Simulation summary

180° (010) wall between ferroelectric domains of Pca21 orthorhombic Hf0.750Ce0.250O2, same tetragonal pattern on both sides, polar layers in registry, one random alloy configuration, 216-site supercell; r²SCAN on r²SCAN+rVV10 geometries (remark: not checked against measurements; the walls aren't all flat); DW energy 76 mJ/m²